Calculations on the LaIrIn2(010) surface (space group Cmcm) (5.1 Å thin film) with rev-vdW-DF2 (remark: doubtful: it includes the strain energy of another functional's geometry) yield a surface energy of 1.03 J/m2.
With PET-OMat-S (machine-learned potential), we obtain for the YAuSi(10-10) surface (space group P-62m) (18.0 Å thin film) a surface energy of 1.33 J/m2.
With HSEsol, we obtain for the Fe2PdNi(100) surface (space group I4/mmm) (3.6 Å thin film) (remark: doubtful: it includes the strain energy of another functional's geometry) a surface energy of 2.04 J/m2.
With PET-MAD-S 1.6 (machine-learned potential), we obtain for the Zr3Ag5(110) surface (space group P4/mmm) (4.7 Å thin film) a surface energy of 1.24 J/m2.
Calculations on the MnCuGa(11-20) surface (space group P-6m2) (6.1 Å thin film) with r2SCAN (remark: doubtful: it includes the strain energy of another functional's geometry) yield a surface energy of 1.42 J/m2.
Calculations on the LaGa3Al(100) surface (space group I4mm) (11.2 Å thin film) with PBEsol yield a surface energy of 0.77 J/m2.
Calculations on the Rb2O(11-20) surface (space group R-3m) (8.3 Å thin film) with PET-OMat-S (machine-learned potential) yield a surface energy of 0.21 J/m2.
With SOGGA, we obtain for the Ca2Mg3Au2Ga(010) surface (space group Cm) (10.9 Å thin film) (remark: doubtful: it includes the strain energy of another functional's geometry) a surface energy of 1.00 J/m2.
With rigid-ion Morse (force field), we obtain for the Gd2Ge2O7(110) surface (space group C2/m) (5.5 Å thin film) a surface energy of 0.92 J/m2.
Calculations on the Zr2RhAu6(001) surface (space group C2/m) (18.7 Å thin film) with HSE06 (remark: doubtful: it includes the strain energy of another functional's geometry) yield a surface energy of 1.60 J/m2.
With PET-OMat-S (machine-learned potential), we obtain for the Au3Ge2(010) surface (space group P-1) (15.8 Å thin film) a surface energy of 0.43 J/m2.
Calculations on the ordered Ba0.8Sr0.2Au(110) surface (space group P4/mmm) (11.0 Å thin film) with HSE06 (remark: doubtful: it includes the strain energy of another functional's geometry) yield a surface energy of 0.45 J/m2.
With PBEsol, we obtain for the La3Fe2B2N3(100) surface (space group I4/mmm) (5.5 Å thin film) a surface energy of 1.82 J/m2.
With HSE06, we obtain for the Zr8CN2(001) surface (space group C2/m) (14.6 Å thin film) (remark: doubtful: it includes the strain energy of another functional's geometry) a surface energy of 1.65 J/m2.
Calculations on the La6CuSe5(010) surface (space group C2/m) (6.4 Å thin film) with PBEsol yield a surface energy of 0.99 J/m2.
With MS-PBEl, we obtain for the (010) surface of Ba4Ag2N (space group P21/m) (3.8 Å film) (remark: doubtful: it includes the strain energy of another functional's geometry) a surface energy of 0.29 J/m2.